Ti2Fe3Ga in P6_3/mmc, #194 by r2SCAN → volume dependence of the magnetic moment, ∂ln m/∂ln V 1.64, bulk modulus of elasticity 140 GPa
La2MoC2 in Pnma, #62 by r2SCAN → occupied C 2p band center relative to the Fermi level -2.48 eV